{"formula": "bare Cu(111)", "case": "ordered monolayer of the thiol C2H6S (R-SH → RS* + ½ H2, R = ethyl), 3.64 molecules per nm², 1 per cell", "xc": "BEEF-vdW on rev-vdW-DF2 geometries", "remark": "not checked against measurements", "work function of the unfunctionalized surface [eV]": 4.98}